Simulation summary

According to PBEsol, AgCo4 [I4/m] ((001) plane strained biaxially by +3%) has a magnetic moment of 1.32 μB per atom.

At the PBEsol level, Co2Cu3In5 [P3m1] (external pressure of 8 GPa) (remark: doubtful: the cell isn't fully relaxed) shows a magnetic moment of 0.08 μB per atom.

At the SOGGA level, Fe2O7V2 [C2/c] shows a magnetic moment of 0.73 μB per atom.

At the v2-sregTM level, Ba2FeO6Ru [Fm-3m] (-1.5% uniaxial deformation along [111]) shows a magnetic moment of 0.76 μB per atom.